| Crystal | Space group | Case | Functional | Remark | Result |
|---|---|---|---|---|---|
| Ag3Cu7 | R-3m | - | PET-OMAD-S (machine-learned potential) | - | elastic constant C44 37.41 GPa; Poisson's ratio (Hill average) 0.354 |
| BaIn2IrPd(1 0 0) | P4/nmm | 7.0 Å thin film | r²SCAN | - | density of states within about 0.2 eV of the Fermi level 0.645 states/eV per atom |
| PdPtZn4 | C2/m | - | PET-MAD-S 1.6 (machine-learned potential) | - | shear modulus (Hill average) 31.06 GPa; Young's modulus (Hill average) 85.94 GPa; Poisson's ratio (Hill average) 0.383; longitudinal speed of sound in a polycrystal 3.855 km/s; transverse speed of sound in a polycrystal 1.676 km/s; elastic Debye temperature 233.3 K |
| scheelite-type O4VY | - | palladium at the vanadium position, 1 out of 8 | LDA+U | - | net spin moment of the cell 1 μB; largest spin moment on one atom 0.294 μB |
| NiPd2Zn | Fm-3m | gold at the palladium position, 1 out of 16 | r²SCAN | doubtful: the cells may be in different spin or electronic states, so their differences needn't come from the stated change | lattice constant a 5.999 Å; change in volume per atom 0.852 % |
| InO4Rb2Tl | P2/m | - | WC | - | calculated widest gap near the Fermi level 1.164 eV; calculated gap between filled and empty levels 1.164 eV |
| Y2FePt3Ge4 | P-4m2 | Pd substituting for Pt (4-fold site), 1 in 12 | r2SCAN+SOC | - | density of states within about 0.4 eV of the Fermi level 0.452 states/eV per atom |
| Mg4NiRh | I422 | neutral oxygen interstitial defect, supercell size: 24 atoms | r²SCAN | - | density of states within about 0.4 eV of the Fermi level 0.404 states/eV per atom |
| pyrite-type CdSe2 | - | neutral selenium on the cadmium site, 24-site supercell, μ_Se at the Se-rich limit | WC | doubtful: it includes the strain energy of another functional's geometry | defect formation energy 1.6 eV |
| Ge2SeTe | Pmc21 | sheet, 3-layer | GW (G0W0 from r2SCAN) | doubtful: the cells may differ in a second way, such as a distortion that only some of them made, so their differences needn't come from the stated change | calculated band gap 0.6 eV |
| Ag2Cl6InNa | R3 | - | MACE-MPA-0 (machine-learned potential) | - | bulk modulus 26 GPa |
| Cr | Im-3m | neutral Cr interstitial, 32-atom cell, from the pure elements | HSE06 | doubtful: it includes the strain energy of another functional's geometry | defect formation energy 6.7 eV |
| Ba6Pt2PdAu | R3 | Ni substituting for Pt (site 1 of 2), 1 in 6 | PBEsol | - | density of states within about 0.4 eV of the Fermi level 0.602 states/eV per atom |
| SrZn | Pnma | neutral zinc vacancy, 32-site supercell, μ_Sr at the Sr-rich limit | LDA | doubtful: it includes the strain energy of another functional's geometry | defect formation energy 0.8 eV |
| Al3CuPt4Sr2 | P-4m2 | lithium at the copper position, 1 out of 4 | r²SCAN | - | lattice constant a 4.345 Å; lattice constant c 10.27 Å; mean distance from the doped site to its 4 nearest neighbours 2.604 Å; change in volume per atom 0.250 % |
| CuSc4Zr | P4/mmm | neutral copper self-interstitial, supercell size: 24 atoms, reference: pure elements | BLYP | doubtful: it includes the strain energy of another functional's geometry | defect formation energy 0.5 eV |